Simulation summary

compound	symmetry	system	functional	result
triclinic C8H10N2O6	P1	uniaxial [100] strain of -1.2%	PET-MAD-S 1.6+D3(BJ) (machine-learned potential)	E(ε) − E(0) 0.092 meV atom⁻¹; uniaxial stress σ (positive in tension) -0.212 GPa
wurtzite gallium monoarsenide	-	(11-20) biaxial strain, ε = -3%	bond-order (force field)	E(ε) − E(0) 18.99 meV atom⁻¹; average in-plane stress (tensile positive) -4.529 GPa
Zr3TiO8	P-43m	-2.4% biaxial strain in the (001) plane	MACE-MPA-0 (machine-learned potential)	E(ε) − E(0) 15.85 meV atom⁻¹; average in-plane stress (tensile positive) -9.444 GPa
tetragonal titanium niobium nitride TiNbN2	P4/mmm	(001) biaxial strain, ε = -0.8%	PET-MAD-S 1.6 (machine-learned potential)	E(ε) − E(0) 2.660 meV atom⁻¹; average in-plane stress (tensile positive) -5.337 GPa
monoclinic Ag6Ge2O7	P21	uniaxial [001] strain of +1%	r²SCAN	E(ε) − E(0) 0.113 meV atom⁻¹; uniaxial stress σ (positive in tension) 0.238 GPa
tetragonal Sc4Pt3Zn intermetallic	P4/mmm	(001) biaxial strain, ε = -1.6%	PET-OMat-S (machine-learned potential)	E(ε) − E(0) 4.265 meV atom⁻¹; average in-plane stress (tensile positive) -2.244 GPa
monoclinic In2Al4AsPSb4	Cm	sheared by +2.25% between the [001] and [010] axes	r²SCAN	E(ε) − E(0) 1.497 meV atom⁻¹; shear stress σs 0.745 GPa
CsK2AsO4	I-42m	+0.5% uniaxial strain along [110]	MACE-MPA-0 (machine-learned potential)	E(ε) − E(0) 0.028 meV atom⁻¹; uniaxial stress σ (positive in tension) 0.085 GPa
orthorhombic molybdic anhydride	Cmcm	uniaxial [100] strain of -1%	rev-vdW-DF2	E(ε) − E(0) 1.840 meV atom⁻¹; uniaxial stress σ (positive in tension) -4.316 GPa
tetragonal lithium strontium bismuth antimonide Li4Sr4Bi3Sb	I4mm	uniaxial [100] strain of +0.75%	PET-OMAD-S (machine-learned potential)	E(ε) − E(0) 0.295 meV atom⁻¹; uniaxial stress σ (positive in tension) 0.436 GPa
tetragonal Si3Ge7	I-4m2	under uniaxial strain of +2.4% in the [100] direction, other dimensions fixed	Tersoff (force field)	E(ε) − E(0) 6.276 meV atom⁻¹; uniaxial stress σ (positive in tension) 3.793 GPa
tetragonal Ta2Co2Al intermetallic	P4/mbm	(001) biaxial strain, ε = +1.5%	PET-OMat-S (machine-learned potential)	E(ε) − E(0) 5.304 meV atom⁻¹; average in-plane stress (tensile positive) 4.071 GPa